Simulation summary

| Compound | Symmetry | System | Functional | Remark | Heat of formation [eV/atom] |
|---|---|---|---|---|---|
| ZrTiN2 | P4/mmm | - | revTPSS | doubtful: it includes the strain energy of another functional's geometry | -1.77 |
| 3C-GeC | - | - | SevenNet-0 (machine-learned potential) | - | 0.40 |
| GaAlNAs | Pmm2 | - | PBE+D3(BJ) | doubtful: it includes the strain energy of another functional's geometry | -0.35 |
| trigonal CuB2I8 | P-3m1 | - | PBE+D3(BJ) | - | -0.15 |
| CsLaTi2Se6 | P-6m2 | - | DFT-PBEsol | - | -1.26 |
| hexagonal ZnIn2GeO6 | P-6m2 | - | MACE-MPA-0 (machine-learned potential) | - | -1.58 |
| monoclinic Hf8C3N3 | Cm | Cm atomic arrangement with 67% mixed pairs | BLYP | doubtful: it includes the strain energy of another functional's geometry | -1.15 |
| monoclinic Y3Ni3Ga8 | Cm | - | DFT-PBE | - | -0.57 |
| tetragonal Nd2MnIr3Si4 | P-4m2 | - | DFT-PBE | - | -0.93 |
| monoclinic WSnGe2O8 | P2/m | - | DFT-PBEsol | - | -1.76 |
| monoclinic AgAu7O4 | P2/m | - | DFT-PBEsol | - | 0.07 |
| tetragonal Sr2BiNbO6 | P4/mmm | - | WC | - | -2.39 |
| tetragonal NaIrSi3 | I4mm | - | DFT-PBE | - | -0.22 |
| rhombohedral Zn4P3 | R-3m | - | r2SCAN+rVV10 | doubtful: it includes the strain energy of another functional's geometry | 0.11 |
| trigonal In3AsSb2 | P3m1 | - | DFT-PBEsol | - | -0.10 |
| cubic Sr4SeS3 | Pm-3m | - | DFT-PBEsol | - | -2.15 |